{"compound": "Mn2Hf2Ta3O13", "space_group": "C2/m, No. 12", "method": "GGA-PBE", "heat of formation [eV/atom]": -2.66}
{"compound": "iridium monoboride (IrB)", "space_group": "P-6m2, No. 187", "method": "GGA-PBE", "heat of formation [eV/atom]": -0.19}